Simulation summary

compound & system & theory & remark & result \\
\hline
elementary step CpH* → (Cp)* + H* over Mo(110) & - & harmonic transition-state theory on RPBE//rev-vdW-DF2 & - & log10 of the forward rate constant in s⁻¹ (200 °C) 11.3; log10 of the forward rate constant in s⁻¹ (300 °C) 11.7; log10 of the forward rate constant in s⁻¹ (400 °C) 11.9; log10 of the backward rate constant in s⁻¹ (300 °C, per site at unit coverages) 5.0; log10 of the reaction probability per collision from the gas (300 °C) 0.0 \\
gaseous TaCl5(C2H4) & name: pentachloro(ethylene)tantalum & binary-encounter-Bethe (BEB) theory on Hartree-Fock orbitals with an ωB97M-V threshold & not checked against measurements; Hartree-Fock's electronic state may differ from DFT's & total electron-impact ionization cross section at 12 eV 0.175 Å²; total electron-impact ionization cross section at 15 eV 2.11 Å²; total electron-impact ionization cross section at 20 eV 7.71 Å²; total electron-impact ionization cross section at 30 eV 15.5 Å²; total electron-impact ionization cross section at 50 eV 21.9 Å²; total electron-impact ionization cross section at 70 eV 23.2 Å² \\